We ran PBE+D3(BJ) on a neutral Se vacancy (next to 3 Nb) in NbMoS2Se2 (space group P3m1) (24-atom cell, from the pure elements) and found that its defect formation energy is 2.3 eV.

We ran PET-OMAD-S (machine-learned potential) on a (11-20)-oriented surface of trigonal ordered Ga0.5Al0.5N (space group P3m1, trigonal) (6.3 Å film) and found that its surface energy is 2.1 J/m2.